DFT results

Formula, Space group, System, Theory, Remark, Smallest-magnitude principal value of the ¹⁴N hyperfine tensor [MHz], ¹⁴N A-tensor eigenvalue of intermediate magnitude [MHz], A(¹⁴N) principal value (largest in magnitude) [MHz], Core spin-polarisation contribution to the ¹⁴N Fermi contact term [MHz]
beta-silicon nitride, "P6_3/m, No. 176", "vacancy-magnesium pair (V(N)–Mg(Si)), charge 0, spin 1/2, on the N site with 3 Si at a mean 1.73 Å, about Cs symmetry, nucleus: N with 3 Si at 1.69 to 1.75 Å, 1.69 Å from the atom with the most spin", hybrid DFT (HSE06), this charge is never the stable one, 14.7, 14.9, 24.7, -2.95